Simulation summary

At the PBE+U level, dysprosium orthovanadate (I4₁/amd, No. 141) shows a lattice constant a of 7.208 Å and a lattice constant c of 6.352 Å. Measurements on it find a = 7.143, c = 6.313 Å (zircon).